Relaxed structures from a DFT study of the reaction O-H* + Ti(OMe)4 → O-Ti(OMe)3* + MeOH (first ligand exchange) on hydroxylated α-Al2O3(0001), with 15.3 bridging OH per nm²

They can include metastable forms, forms that only their symmetry keeps from distorting, and reference structures, such as a clean host or a free molecule. Many lattices were held, and may come from another functional. Learned potentials proposed many of the starting structures, and made any amorphous part.

A free molecule (4 C, 12 H, 4 O and 1 Ti atoms), relaxed in r2SCAN+rVV10:
21
pbc="F F F"
Ti -0.009 -0.014 0.027
C -0.429 0.139 3.038
O -0.725 -0.053 1.681
H 0.524 0.668 3.164
H -1.222 0.73 3.509
H -0.366 -0.827 3.551
C -0.428 -2.417 -1.77
O 0.066 -1.665 -0.695
H 0.401 -2.915 -2.287
H -0.957 -1.782 -2.49
H -1.119 -3.186 -1.406
C -2.126 1.9 -1.017
O -1.035 1.022 -1.033
H -1.786 2.93 -1.176
H -2.661 1.851 -0.061
H -2.824 1.64 -1.82
C 2.986 0.384 -0.26
O 1.667 0.641 0.134
H 3.276 1.056 -1.075
H 3.103 -0.652 -0.601
H 3.665 0.552 0.584

A slab (49 Al, 4 C, 33 H, 88 O and 1 Ti atoms), relaxed in r2SCAN+rVV10 with the first 35 atoms held:
175
Lattice="12.5758 0 0 -6.2879 10.891 0 0 0 25" pbc="T T F"
Al 0.001 0 6
Al 8.085 1.556 6
Al 3.594 3.112 6
Al -0.897 4.668 6
Al 7.187 6.224 6
Al 2.696 7.78 6
Al -1.796 9.335 6
O 11.002 0.59 6.137
O 1.299 1.069 6.137
O 3.871 1.453 6.137
O 6.511 2.146 6.137
O 9.383 2.625 6.137
O -0.621 3.009 6.137
O 2.019 3.702 6.137
O 4.892 4.181 6.137
O 7.464 4.565 6.137
O -2.472 5.258 6.137
O 0.401 5.737 6.137
O 2.972 6.121 6.137
O 5.612 6.814 6.137
O -4.091 7.293 6.137
O -1.519 7.677 6.137
O 1.121 8.369 6.137
O 3.994 8.848 6.137
O 6.565 9.233 6.137
O -3.37 9.925 6.137
O -0.498 10.404 6.137
O 2.074 10.788 6.137
Al 5.39 1.038 7.002
Al 0.899 2.594 7.002
Al 8.984 4.149 7.002
Al 4.492 5.705 7.002
Al 0.001 7.261 7.002
Al -4.49 8.817 7.002
Al 3.594 10.373 7.002
Al 2.697 0.521 7.28
Al 10.78 2.076 7.28
Al 6.288 3.629 7.279
Al 1.796 5.182 7.278
Al -2.693 6.741 7.278
Al 5.392 8.3 7.276
Al 0.896 9.856 7.277
O 4.278 0.067 8.277
O 6.789 0.557 8.274
O 9.598 0.93 8.279
O -0.218 1.623 8.273
O 2.293 2.12 8.281
O 5.106 2.491 8.28
O 7.867 3.18 8.28
O 10.376 3.672 8.275
O 0.615 4.044 8.279
O 3.379 4.735 8.275
O 5.886 5.23 8.28
O 8.697 5.601 8.276
O -1.114 6.287 8.28
O 1.398 6.775 8.275
O 4.206 7.154 8.277
O 6.97 7.847 8.279
O -3.09 8.339 8.276
O -0.28 8.709 8.273
O 2.486 9.399 8.279
O 4.992 9.891 8.282
O -4.77 10.268 8.272
Al 0.009 0.011 9.145
Al 7.188 6.224 9.146
Al 2.69 7.771 9.125
Al 8.082 1.553 9.152
Al 3.591 3.111 9.164
Al -0.9 4.661 9.157
Al -1.786 9.336 9.15
Al 5.38 1.042 9.614
Al 0.902 2.605 9.62
Al 8.974 4.151 9.608
Al 4.481 5.697 9.597
Al -0.006 7.248 9.608
Al -4.473 8.823 9.597
Al 3.592 10.371 9.606
O -0.639 3.223 10.448
O 1.312 8.264 10.435
O 6.583 9.47 10.443
O 8.368 0.114 10.464
O 11.182 0.467 10.469
O 1.102 0.961 10.455
O 3.857 1.679 10.456
O 6.698 2.03 10.459
O 9.19 2.519 10.461
O 2.216 3.62 10.474
O 4.686 4.086 10.47
O 7.449 4.796 10.462
O -2.296 5.144 10.465
O 0.205 5.623 10.47
O 2.97 6.319 10.477
O 5.781 6.717 10.466
O 8.299 7.188 10.457
O -1.515 7.904 10.458
O 3.821 8.718 10.474
O -3.179 9.814 10.461
O -0.675 10.3 10.461
Al 5.446 8.337 11.326
Al 2.698 0.516 11.402
Al 10.77 2.072 11.377
Al 6.268 3.626 11.39
Al 1.777 5.164 11.448
Al -2.686 6.747 11.383
Al 0.909 9.852 11.385
Al 12.552 0.024 11.72
Al 8.056 1.588 11.723
Al 3.574 3.143 11.748
Al -0.932 4.685 11.73
Al 7.189 6.24 11.713
Al 2.651 7.772 11.654
Al -1.808 9.364 11.717
O 2.413 1.99 12.519
O 5.125 2.64 12.527
O 0.591 4.236 12.55
O 5.966 5.175 12.536
H 4.605 6.28 12.458
O 6.973 0.421 12.616
O 9.6 1.105 12.571
O -0.429 1.541 12.622
H 0.329 2.149 12.564
O 7.642 3.117 12.616
O 10.521 3.547 12.608
O 8.71 5.765 12.562
O -1.335 6.216 12.621
O 1.537 6.675 12.55
H -0.563 6.809 12.643
O 4.233 7.202 12.61
O 6.764 7.77 12.594
O -2.941 8.228 12.597
H 7.518 8.387 12.638
O -0.264 8.882 12.563
O 2.318 9.266 12.621
O 5.13 9.739 12.578
H 3.069 9.886 12.634
O -4.781 10.423 12.565
O -2.227 10.866 12.623
H 4.765 0.646 12.679
H 8.386 3.744 12.651
O 3.152 4.569 12.856
H 7.398 0.145 13.433
H 5.244 2.932 13.448
H -1.643 3.275 13.433
H 0.898 3.967 13.434
H -2.546 7.935 13.423
H 5.501 9.414 13.404
H 9.755 1.418 13.463
H 2.307 2.072 13.475
H 6.003 4.894 13.462
H 8.874 5.997 13.476
H 1.814 6.553 13.469
H -0.124 9.185 13.462
H -4.556 10.677 13.461
H 3.915 7.114 13.594
O 3.168 6.537 14.736
O 1.804 3.341 14.774
O 5.025 3.943 14.845
Ti 3.262 4.587 14.763
H 0.35 2.107 15.515
H 2.895 8.43 15.469
H 6.751 3.206 15.653
C 3.003 7.405 15.841
C 1.084 2.841 15.875
C 5.767 3.559 15.982
H 0.545 3.641 16.398
H 2.106 7.142 16.41
H 5.265 2.752 16.528
H 3.865 7.353 16.515
H 1.745 2.349 16.598
O 3.151 4.667 16.604
H 5.899 4.405 16.666
C 3 4.708 17.979
H 2.093 4.179 18.301
H 2.93 5.744 18.342
H 3.858 4.238 18.481

A slab (49 Al, 4 C, 33 H, 88 O and 1 Ti atoms), relaxed in r2SCAN+rVV10 with the first 35 atoms held:
175
Lattice="12.5758 0 0 -6.2879 10.891 0 0 0 25" pbc="T T F"
Al 0.001 0 6
Al 8.085 1.556 6
Al 3.594 3.112 6
Al -0.897 4.668 6
Al 7.187 6.224 6
Al 2.696 7.78 6
Al -1.796 9.335 6
O 11.002 0.59 6.137
O 1.299 1.069 6.137
O 3.871 1.453 6.137
O 6.511 2.146 6.137
O 9.383 2.625 6.137
O -0.621 3.009 6.137
O 2.019 3.702 6.137
O 4.892 4.181 6.137
O 7.464 4.565 6.137
O -2.472 5.258 6.137
O 0.401 5.737 6.137
O 2.972 6.121 6.137
O 5.612 6.814 6.137
O -4.091 7.293 6.137
O -1.519 7.677 6.137
O 1.121 8.369 6.137
O 3.994 8.848 6.137
O 6.565 9.233 6.137
O -3.37 9.925 6.137
O -0.498 10.404 6.137
O 2.074 10.788 6.137
Al 5.39 1.038 7.002
Al 0.899 2.594 7.002
Al 8.984 4.149 7.002
Al 4.492 5.705 7.002
Al 0.001 7.261 7.002
Al -4.49 8.817 7.002
Al 3.594 10.373 7.002
Al 2.696 0.52 7.281
Al 10.78 2.076 7.28
Al 6.288 3.63 7.279
Al 1.797 5.184 7.279
Al -2.693 6.742 7.278
Al 5.392 8.3 7.277
Al 0.897 9.856 7.277
O 4.278 0.068 8.277
O 6.789 0.559 8.275
O 9.598 0.931 8.278
O -0.217 1.623 8.275
O 2.294 2.121 8.283
O 5.108 2.492 8.28
O 7.868 3.179 8.28
O 10.378 3.671 8.275
O 0.617 4.044 8.281
O 3.379 4.733 8.277
O 5.887 5.226 8.279
O 8.698 5.599 8.277
O -1.114 6.288 8.28
O 1.398 6.778 8.276
O 4.206 7.153 8.278
O 6.971 7.846 8.278
O -3.091 8.338 8.275
O -0.281 8.71 8.274
O 2.482 9.402 8.274
O 4.993 9.894 8.278
O -4.772 10.267 8.274
Al 0.006 0.006 9.147
Al 7.187 6.222 9.147
Al 2.691 7.778 9.131
Al -1.789 9.336 9.148
Al 8.084 1.554 9.151
Al 3.595 3.111 9.161
Al -0.9 4.662 9.156
Al 5.385 1.042 9.612
Al 0.901 2.602 9.617
Al 8.976 4.149 9.608
Al 4.484 5.7 9.599
Al -0.003 7.255 9.607
Al -4.483 8.819 9.601
Al 3.593 10.373 9.603
O 1.315 8.263 10.441
O 6.572 9.459 10.45
O 8.367 0.117 10.462
O 11.184 0.468 10.468
O 1.104 0.958 10.454
O 3.859 1.681 10.451
O 6.7 2.032 10.461
O 9.195 2.519 10.463
O -0.634 3.224 10.451
O 2.217 3.621 10.481
O 4.687 4.09 10.481
O 7.455 4.79 10.463
O -2.293 5.142 10.465
O 0.202 5.625 10.466
O 2.966 6.317 10.473
O 5.793 6.707 10.46
O 8.303 7.186 10.454
O -1.513 7.905 10.458
O 3.816 8.73 10.455
O -3.179 9.813 10.457
O -0.676 10.301 10.461
Al 2.698 0.515 11.387
Al 10.778 2.069 11.377
Al 6.277 3.625 11.397
Al 1.77 5.18 11.422
Al -2.686 6.747 11.378
Al 5.42 8.313 11.358
Al 0.911 9.849 11.383
Al 12.551 0.007 11.72
Al 8.062 1.584 11.72
Al 3.577 3.146 11.741
Al -0.932 4.684 11.731
Al 7.19 6.239 11.712
Al 2.685 7.785 11.669
Al -1.809 9.365 11.713
H 4.543 6.35 12.425
O 2.403 1.995 12.514
O 5.122 2.637 12.529
O 1.537 6.689 12.534
O 6.971 0.424 12.617
O 9.606 1.102 12.57
O -0.418 1.535 12.622
H 0.365 2.11 12.561
O 7.651 3.106 12.623
O -2.042 3.542 12.616
O 0.6 4.274 12.559
O 5.999 5.154 12.559
O 8.717 5.764 12.56
O -1.334 6.22 12.616
H -0.569 6.821 12.628
O 4.245 7.279 12.566
O 6.781 7.767 12.601
O -2.939 8.23 12.598
H 7.537 8.38 12.626
O -0.269 8.886 12.57
O 2.311 9.284 12.621
O 5.132 9.748 12.59
H 3.063 9.903 12.637
O -4.771 10.423 12.556
O -2.227 10.874 12.619
H 4.773 0.646 12.664
H 8.393 3.734 12.657
O 3.156 4.575 12.875
H 7.407 0.139 13.424
H -1.62 3.262 13.433
H 0.922 3.897 13.393
H -2.534 7.931 13.417
H 5.498 9.394 13.406
H 9.757 1.413 13.464
H 2.415 1.966 13.475
H 5.235 2.903 13.455
H 6.145 4.887 13.472
H 8.88 6.019 13.468
H 1.698 6.561 13.47
H -0.141 9.222 13.459
H -4.549 10.644 13.461
H 3.801 7.013 13.805
Ti 3.241 4.551 14.749
O 3.352 6.6 14.695
O 1.82 3.298 14.791
O 4.901 3.759 14.945
H 3.452 8.546 15.331
H 0.446 1.985 15.543
H 6.482 2.829 15.847
C 3.391 7.543 15.763
C 1.037 2.85 15.871
C 5.487 3.209 16.105
H 0.343 3.631 16.206
H 4.253 7.357 16.41
H 2.477 7.46 16.352
H 4.884 2.38 16.494
O 3.012 4.838 16.565
H 1.656 2.554 16.726
H 5.58 3.968 16.889
C 2.648 5.007 17.891
H 1.568 4.864 18.036
H 2.904 6.014 18.252
H 3.17 4.283 18.532

A slab (49 Al, 4 C, 33 H, 88 O and 1 Ti atoms), relaxed in r2SCAN+rVV10 with the first 35 atoms held:
175
Lattice="12.5758 0 0 -6.2879 10.891 0 0 0 25" pbc="T T F"
Al 0.001 0 6
Al 8.085 1.556 6
Al 3.594 3.112 6
Al -0.897 4.668 6
Al 7.187 6.224 6
Al 2.696 7.78 6
Al -1.796 9.335 6
O 11.002 0.59 6.137
O 1.299 1.069 6.137
O 3.871 1.453 6.137
O 6.511 2.146 6.137
O 9.383 2.625 6.137
O -0.621 3.009 6.137
O 2.019 3.702 6.137
O 4.892 4.181 6.137
O 7.464 4.565 6.137
O -2.472 5.258 6.137
O 0.401 5.737 6.137
O 2.972 6.121 6.137
O 5.612 6.814 6.137
O -4.091 7.293 6.137
O -1.519 7.677 6.137
O 1.121 8.369 6.137
O 3.994 8.848 6.137
O 6.565 9.233 6.137
O -3.37 9.925 6.137
O -0.498 10.404 6.137
O 2.074 10.789 6.137
Al 5.391 1.038 7.002
Al 0.899 2.594 7.002
Al 8.984 4.149 7.002
Al 4.492 5.705 7.002
Al 0.001 7.261 7.002
Al -4.491 8.817 7.002
Al 3.594 10.373 7.002
Al 2.695 0.52 7.277
Al 10.779 2.075 7.281
Al 6.29 3.631 7.278
Al 1.797 5.186 7.28
Al -2.694 6.741 7.279
Al 5.392 8.298 7.278
Al 0.899 9.855 7.277
O 4.271 0.068 8.272
O 6.788 0.559 8.275
O 9.596 0.929 8.28
O -0.214 1.624 8.276
O 2.296 2.116 8.276
O 5.106 2.488 8.276
O 7.87 3.177 8.278
O 10.382 3.668 8.279
O 0.617 4.045 8.279
O 3.378 4.735 8.278
O 5.89 5.225 8.275
O 8.702 5.598 8.276
O -1.112 6.289 8.278
O 1.397 6.788 8.281
O 4.211 7.157 8.279
O 6.972 7.844 8.277
O -3.095 8.338 8.273
O -0.279 8.711 8.28
O 2.48 9.399 8.277
O 4.989 9.891 8.277
O -4.775 10.267 8.275
Al 0 0 9.145
Al 3.593 3.112 9.149
Al 7.191 6.219 9.149
Al 2.702 7.781 9.144
Al -1.801 9.334 9.142
Al 8.083 1.555 9.157
Al -0.896 4.667 9.155
Al 5.385 1.046 9.597
Al 0.896 2.595 9.608
Al 8.985 4.142 9.611
Al 4.492 5.704 9.606
Al 0 7.261 9.609
Al -4.497 8.814 9.605
Al 3.594 10.378 9.609
O 2.961 6.339 10.444
O -0.708 10.299 10.432
O 8.352 0.091 10.464
O 11.198 0.484 10.45
O 1.118 0.963 10.459
O 3.87 1.677 10.458
O 6.699 2.028 10.457
O 9.193 2.506 10.466
O -0.617 3.234 10.466
O 2.206 3.587 10.467
O 4.708 4.074 10.461
O 7.467 4.786 10.459
O -2.283 5.144 10.463
O 0.217 5.635 10.467
O 5.805 6.698 10.456
O 8.301 7.186 10.46
O -1.524 7.898 10.451
O 1.319 8.276 10.485
O 3.794 8.749 10.481
O 6.563 9.454 10.457
O -3.191 9.808 10.464
Al 0.846 9.866 11.338
Al 2.698 0.514 11.378
Al 10.783 2.076 11.4
Al 6.298 3.623 11.378
Al 1.799 5.179 11.395
Al -2.692 6.737 11.38
Al 5.402 8.289 11.389
Al -0.014 0.022 11.703
Al 8.074 1.561 11.739
Al 3.575 3.13 11.715
Al -0.913 4.688 11.727
Al 7.167 6.243 11.717
Al 2.685 7.765 11.705
Al -1.82 9.345 11.711
O 6.941 0.412 12.544
O 9.619 1.159 12.542
O 4.239 7.295 12.509
O -0.26 8.886 12.524
H 4.828 0.606 12.608
O -0.413 1.532 12.63
O 2.459 1.99 12.609
O 5.115 2.651 12.568
O 7.651 3.09 12.622
O -2.051 3.572 12.587
O 0.628 4.211 12.573
O 3.178 4.649 12.624
O 6.052 5.103 12.612
H 3.927 5.272 12.632
O 8.709 5.773 12.565
O -1.312 6.218 12.623
O 1.55 6.667 12.592
H -0.559 6.836 12.628
O 6.766 7.767 12.621
O -2.929 8.218 12.615
H 3.177 9.828 12.64
O 5.113 9.79 12.552
O -4.769 10.43 12.561
O -2.21 10.874 12.618
H 0.336 2.154 12.66
H 8.428 3.678 12.651
H 7.514 8.389 12.652
O 2.387 9.269 12.827
H 9.856 0.751 13.384
H 2.891 1.687 13.414
H -1.767 3.239 13.442
H 6.495 4.797 13.41
H -2.498 7.914 13.419
H -0.091 9.166 13.439
H 7.02 0.158 13.472
H 5.271 2.966 13.459
H 0.795 4.511 13.467
H 8.87 6.056 13.465
H 1.93 6.505 13.466
H 4.308 7.408 13.46
H 5.35 9.567 13.455
H -4.622 10.714 13.464
O 2.915 7.474 14.946
O 0.6 9.822 14.878
O 3.69 10.559 14.862
Ti 2.386 9.26 15.019
H 11.507 0.95 15.292
H -1.288 10.439 15.363
H 3.545 5.623 15.547
C 10.721 0.391 15.814
C -0.367 10.113 15.862
C 3.213 6.572 15.986
H 10.082 1.101 16.354
H 6.267 0.022 16.527
H -0.59 9.227 16.469
H 4.9 10.609 16.545
H 2.329 6.381 16.608
H 4.011 6.96 16.631
O 2.364 9.299 16.81
C 2.335 9.371 18.196
H 2.738 8.451 18.638
H 1.307 9.504 18.554
H 2.936 10.217 18.551

A slab (49 Al, 4 C, 33 H, 88 O and 1 Ti atoms), relaxed in r2SCAN+rVV10 with the first 35 atoms held:
175
Lattice="12.5758 0 0 -6.2879 10.891 0 0 0 25" pbc="T T F"
Al 0.001 0 6
Al 8.085 1.556 6
Al 3.594 3.112 6
Al -0.897 4.668 6
Al 7.187 6.224 6
Al 2.696 7.78 6
Al -1.796 9.335 6
O 11.002 0.59 6.137
O 1.299 1.069 6.137
O 3.871 1.453 6.137
O 6.511 2.146 6.137
O 9.383 2.625 6.137
O -0.621 3.009 6.137
O 2.019 3.702 6.137
O 4.892 4.181 6.137
O 7.464 4.565 6.137
O -2.472 5.258 6.137
O 0.401 5.737 6.137
O 2.972 6.121 6.137
O 5.612 6.814 6.137
O -4.091 7.293 6.137
O -1.519 7.677 6.137
O 1.121 8.369 6.137
O 3.994 8.848 6.137
O 6.565 9.233 6.137
O -3.37 9.925 6.137
O -0.498 10.404 6.137
O 2.074 10.789 6.137
Al 5.391 1.038 7.002
Al 0.899 2.594 7.002
Al 8.984 4.149 7.002
Al 4.492 5.705 7.002
Al 0.001 7.261 7.002
Al -4.491 8.817 7.002
Al 3.594 10.373 7.002
Al 2.695 0.518 7.28
Al 10.78 2.074 7.279
Al 6.29 3.631 7.277
Al 1.798 5.187 7.277
Al -2.695 6.743 7.276
Al 5.39 8.299 7.281
Al 0.9 9.854 7.278
O 4.277 0.067 8.277
O 6.788 0.558 8.275
O 9.601 0.93 8.276
O -0.213 1.621 8.279
O 2.295 2.12 8.28
O 5.11 2.49 8.278
O 7.87 3.177 8.277
O 10.38 3.671 8.273
O 0.619 4.043 8.28
O 3.378 4.732 8.277
O 5.888 5.223 8.277
O 8.699 5.599 8.276
O -1.118 6.291 8.272
O 1.398 6.782 8.275
O 4.206 7.152 8.281
O 6.972 7.847 8.276
O -3.093 8.339 8.276
O -0.284 8.712 8.276
O 2.48 9.401 8.279
O 4.992 9.892 8.279
O -4.773 10.268 8.279
Al 8.09 1.551 9.149
Al 3.599 3.112 9.143
Al -0.902 4.667 9.142
Al 7.186 6.223 9.145
Al -1.797 9.335 9.149
Al 2.694 7.779 9.157
Al -6.285 10.89 9.155
Al 5.391 1.036 9.605
Al 0.898 2.594 9.61
Al 8.978 4.147 9.605
Al 4.492 5.71 9.608
Al -0.005 7.269 9.597
Al -4.494 8.818 9.608
Al 3.595 10.365 9.611
O 3.859 1.671 10.442
O 0.192 5.632 10.434
O 8.366 0.119 10.46
O 11.19 0.476 10.464
O 1.115 0.966 10.467
O 6.703 2.03 10.456
O 9.2 2.519 10.461
O -0.625 3.231 10.452
O 2.217 3.607 10.484
O 4.692 4.082 10.48
O 7.462 4.787 10.457
O -2.292 5.141 10.464
O 2.962 6.315 10.465
O 5.808 6.707 10.451
O 8.304 7.186 10.459
O -1.519 7.9 10.46
O 1.309 8.252 10.458
O 3.803 8.729 10.465
O 6.569 9.457 10.466
O -3.184 9.811 10.466
O -0.682 10.297 10.461
Al 1.748 5.197 11.341
Al 2.698 0.511 11.395
Al 10.783 2.069 11.38
Al 6.3 3.621 11.387
Al -2.692 6.737 11.379
Al 5.393 8.3 11.401
Al 0.908 9.846 11.377
Al 12.561 0.02 11.727
Al 8.066 1.575 11.717
Al 3.582 3.097 11.703
Al -0.921 4.679 11.711
Al 7.172 6.245 11.704
Al 2.684 7.784 11.739
Al -1.815 9.352 11.714
O 5.137 2.628 12.507
O 0.638 4.219 12.527
O 1.551 6.637 12.545
O 4.229 7.384 12.542
O 6.949 0.436 12.612
H 4.825 0.604 12.63
O 9.607 1.106 12.566
O -0.413 1.55 12.623
O 2.447 2 12.59
H 0.34 2.168 12.627
O 7.665 3.101 12.62
O -2.03 3.552 12.616
H 8.414 3.721 12.646
O 6.013 5.121 12.557
H 4.075 5.158 12.635
O 8.706 5.76 12.561
O -1.313 6.207 12.62
H -0.565 6.832 12.61
O 6.773 7.756 12.63
O -2.936 8.215 12.607
O -0.276 8.874 12.568
O 2.261 9.313 12.623
O 5.135 9.795 12.588
O -4.762 10.433 12.572
O -2.212 10.872 12.623
H 7.524 8.376 12.656
H 3.037 9.902 12.653
O 3.283 4.602 12.819
H 7.391 0.131 13.411
H -1.596 3.246 13.418
H 0.808 4.501 13.442
H 6.274 4.877 13.449
H 4.466 6.968 13.38
H -2.518 7.92 13.422
H 5.423 9.46 13.441
H 9.765 1.394 13.465
H 2.826 1.842 13.465
H 5.199 2.744 13.459
H 8.864 6.027 13.467
H 1.634 6.383 13.473
H -0.12 9.19 13.459
H -4.596 10.728 13.468
O 3.825 2.816 14.933
O 1.507 5.158 14.881
O 4.586 5.906 14.863
Ti 3.295 4.601 15.021
H 6.3 6.943 15.274
H -0.398 5.728 15.364
H 4.553 0.987 15.492
C 5.373 6.635 15.774
C 4.115 1.884 15.948
C 0.543 5.465 15.863
H 4.845 7.538 16.102
H 3.203 1.589 16.484
H 0.366 4.607 16.522
H 0.866 6.315 16.476
H 4.827 2.294 16.675
H 5.619 6.03 16.654
O 3.268 4.621 16.812
C 3.15 4.595 18.195
H 2.231 5.1 18.516
H 3.123 3.562 18.563
H 4.002 5.103 18.665

A slab (49 Al, 4 C, 33 H, 88 O and 1 Ti atoms), relaxed in r2SCAN+rVV10 with the first 35 atoms held:
175
Lattice="12.5758 0 0 -6.2879 10.891 0 0 0 25" pbc="T T F"
Al 0.001 0 6
Al 8.085 1.556 6
Al 3.594 3.112 6
Al -0.897 4.668 6
Al 7.187 6.224 6
Al 2.696 7.78 6
Al -1.796 9.335 6
O 11.002 0.59 6.137
O 1.299 1.069 6.137
O 3.871 1.453 6.137
O 6.511 2.146 6.137
O 9.383 2.625 6.137
O -0.621 3.009 6.137
O 2.019 3.702 6.137
O 4.892 4.181 6.137
O 7.464 4.565 6.137
O -2.472 5.258 6.137
O 0.401 5.737 6.137
O 2.972 6.121 6.137
O 5.612 6.814 6.137
O -4.091 7.293 6.137
O -1.519 7.677 6.137
O 1.121 8.369 6.137
O 3.994 8.848 6.137
O 6.565 9.233 6.137
O -3.37 9.925 6.137
O -0.498 10.404 6.137
O 2.074 10.789 6.137
Al 5.391 1.038 7.002
Al 0.899 2.594 7.002
Al 8.984 4.149 7.002
Al 4.492 5.705 7.002
Al 0.001 7.261 7.002
Al -4.491 8.817 7.002
Al 3.594 10.373 7.002
Al 2.696 0.519 7.279
Al 10.78 2.075 7.279
Al 6.29 3.631 7.278
Al 1.797 5.187 7.278
Al -2.695 6.742 7.278
Al 5.391 8.298 7.279
Al 0.899 9.855 7.277
O 4.277 0.067 8.277
O 6.789 0.558 8.275
O 9.6 0.931 8.277
O -0.214 1.622 8.277
O 2.295 2.121 8.283
O 5.11 2.489 8.278
O 7.869 3.177 8.278
O 10.379 3.671 8.274
O 0.619 4.044 8.284
O 3.378 4.732 8.277
O 5.888 5.224 8.277
O 8.699 5.599 8.277
O -1.116 6.29 8.278
O 1.397 6.781 8.275
O 4.206 7.153 8.277
O 6.972 7.846 8.277
O -3.093 8.338 8.276
O -0.284 8.711 8.275
O 2.48 9.401 8.275
O 4.992 9.893 8.276
O -4.773 10.268 8.278
Al 0.003 0.001 9.149
Al 8.088 1.554 9.15
Al 3.6 3.114 9.146
Al 2.694 7.778 9.145
Al -1.795 9.334 9.148
Al -0.903 4.665 9.152
Al 7.186 6.221 9.151
Al 5.392 1.037 9.605
Al 0.899 2.602 9.612
Al 8.977 4.15 9.608
Al 4.491 5.707 9.606
Al -0.006 7.264 9.603
Al -4.493 8.813 9.606
Al 3.593 10.369 9.605
O 3.864 1.674 10.445
O -0.63 3.228 10.45
O 5.805 6.705 10.45
O 8.365 0.119 10.459
O 11.188 0.473 10.465
O 1.112 0.967 10.463
O 6.7 2.03 10.46
O 9.198 2.518 10.461
O 2.221 3.607 10.492
O 4.693 4.082 10.474
O 7.458 4.785 10.461
O -2.29 5.14 10.468
O 0.199 5.631 10.455
O 2.966 6.32 10.462
O 8.301 7.185 10.463
O -1.52 7.903 10.459
O 1.308 8.258 10.452
O 3.806 8.734 10.454
O 6.566 9.457 10.46
O -3.184 9.811 10.461
O -0.683 10.299 10.461
Al 2.697 0.513 11.372
Al 10.781 2.071 11.376
Al 6.291 3.619 11.395
Al 1.758 5.202 11.377
Al -2.692 6.739 11.384
Al 5.395 8.292 11.385
Al 0.904 9.85 11.38
Al 12.554 0.011 11.718
Al 8.066 1.576 11.717
Al 3.592 3.111 11.71
Al -0.92 4.683 11.728
Al 7.166 6.235 11.719
Al 2.677 7.792 11.706
Al -1.815 9.356 11.716
O 5.125 2.629 12.536
O 0.639 4.227 12.52
O 4.227 7.319 12.514
O 6.954 0.434 12.608
H 4.814 0.618 12.64
O 9.61 1.101 12.566
O -0.412 1.543 12.62
O 2.452 1.998 12.594
H 0.352 2.146 12.59
O 7.663 3.094 12.626
O -2.032 3.545 12.615
O 6.012 5.116 12.559
H 4.013 5.247 12.637
O 8.708 5.761 12.56
O -1.324 6.21 12.621
O 1.554 6.659 12.562
H -0.556 6.809 12.645
O 6.769 7.759 12.625
O -2.939 8.223 12.608
H 7.529 8.367 12.644
O -0.275 8.882 12.566
O 2.277 9.31 12.625
O 5.141 9.775 12.603
H 3.04 9.915 12.644
O -4.763 10.435 12.558
O -2.219 10.881 12.619
H 8.402 3.727 12.651
O 3.27 4.623 12.815
H 7.38 0.135 13.417
H 2.848 1.692 13.415
H 5.217 2.951 13.448
H -1.617 3.258 13.433
H 0.899 4.109 13.447
H -2.525 7.92 13.421
H 5.517 9.448 13.425
H 9.761 1.401 13.463
H 6.167 4.857 13.472
H 8.863 6.007 13.473
H 1.885 6.487 13.457
H 4.319 7.376 13.466
H -0.123 9.181 13.463
H -4.585 10.678 13.467
O 1.725 3.608 14.914
O 4.978 3.874 14.926
O 3.015 6.436 14.897
H 0.468 1.995 15.032
Ti 3.26 4.609 15.068
H 2.424 8.355 15.265
H 6.753 2.999 15.44
C 1.235 2.504 15.631
C 2.701 7.451 15.822
H 2.033 1.781 15.852
C 5.884 3.459 15.925
H 6.224 4.314 16.522
H 1.862 7.158 16.465
H 3.565 7.678 16.458
H 5.425 2.726 16.599
H 0.797 2.827 16.584
O 3.299 4.602 16.861
C 3.406 4.727 18.24
H 3.683 5.752 18.516
H 4.172 4.047 18.631
H 2.451 4.486 18.723
